DFT results

amorphous InGaZnO_x (In/Ga/Zn molar ratio 1/2/1), O atom (bonded to 1 In, 2 Ga and 1 Zn at 1.88 to 2.28 Å), defect-free, quenched sample 3
functional: HSE06 on r2SCAN geometries
remark: such values missed their lab check; a learned potential made the glass
quadrupole coupling C_Q of ¹⁷O: 1.33 MHz

symmetric tilt grain boundary in hcp Os with tilt axis [12̄10] and grain boundary plane (303̄1)
functional: r2SCAN meta-GGA
shortest Os-Os distance: 2.40 Å